cubic ZnS(110)/CuGaS2(110) interface | hybrid DFT (HSE06) (remark: this method missed its lab check) | CBM of ZnS relative to CuGaS2 0.27 eV
CuGaSe2(110)/BeTe(110) interface | r2SCAN+rVV10 with HSE06 band edges (remark: this method missed its lab check) | CBM of CuGaSe2 relative to BeTe -1.14 eV
I-42d CuAlTe2(110) on F-43m ZnTe(110) | r2SCAN+rVV10 with dielectric-dependent hybrid r2SCAN band edges (remark: this method missed its lab check) | CBM of CuAlTe2 relative to ZnTe 0.25 eV
AlAs(110)/CuGaSe2(110) interface | r2SCAN+rVV10 with HSE06 band edges (remark: this method missed its lab check) | CBM of AlAs relative to CuGaSe2 0.50 eV
Ge(110)/GaAs(110) interface | r2SCAN+rVV10 with HSE06 band edges (remark: this method missed its lab check) | CBM of Ge relative to GaAs -0.05 eV [measured: the interface of GaAs with Ge: conduction band offset 0.15 eV (in size, p-Ge on N,P-GaAs, C-V intercept)]
InP(110)/GaAs(110) interface | hybrid DFT (HSE06) (remark: this method missed its lab check) | CBM of InP relative to GaAs -0.27 eV [measured: the interface of InP with GaAs: conduction band offset 0.43 eV (in size)]
CuInSe2(110)/BeTe(110) interface | r2SCAN+rVV10 with dielectric-dependent hybrid r2SCAN band edges (remark: this method missed its lab check) | CBM of CuInSe2 relative to BeTe -1.91 eV
F-43m GaN(110) on F-43m BP(110) | r2SCAN+rVV10 (remark: this method missed its lab check) | CBM of GaN relative to BP -1.05 eV
GaSb(110)/AlSb(110) interface | hybrid DFT (HSE06) (remark: this method missed its lab check) | CBM of GaSb relative to AlSb -0.47 eV [measured: the interface of GaSb with AlSb: conduction band offset 0.51 eV (in size, (100) face, AlSb on GaSb(100), photoemission)]
AlN(0001)B/ZnO(0001)A interface, lattice match 3 | r2SCAN+rVV10 (remark: this method missed its lab check) | CBM of AlN relative to ZnO 2.66 eV [measured: the interface of AlN with ZnO: conduction band offset 3.3 eV (AlN's edge is the higher, film, ZnO grown by plasma-enhanced MBE, XPS)]
AlN(0001)B/6H SiC(0001)A interface, lattice match 3 | r2SCAN+rVV10 with HSE06 band edges (remark: this method missed its lab check) | CBM of AlN relative to SiC 0.28 eV
F-43m GaAs(110) on I-42d CuInSe2(110) | r2SCAN+rVV10 with dielectric-dependent hybrid r2SCAN band edges (remark: this method missed its lab check) | CBM of GaAs relative to CuInSe2 0.73 eV
Ge4As2Te7(0001)/LaAsTe(100) interface | r2SCAN+rVV10 with HSE06 band edges | CBM of Ge4As2Te7 relative to LaAsTe -0.57 eV
F-43m InP(110) on F-43m AlAs(110) | r2SCAN+rVV10 (remark: this method missed its lab check) | CBM of InP relative to AlAs -0.42 eV
Ge(110)/CuInSe2(110) interface | hybrid DFT (HSE06) (remark: this method missed its lab check) | CBM of Ge relative to CuInSe2 0.70 eV [measured: the interface of Ge with CuInSe2: conduction band offset 0.25 eV (in size, amorphous Ge on fractured CuInSe2, staggered gaps, photoemission)]
InAs(110)/CuAlTe2(110) interface | r2SCAN+rVV10 with dielectric-dependent hybrid r2SCAN band edges (remark: this method missed its lab check) | CBM of InAs relative to CuAlTe2 -1.90 eV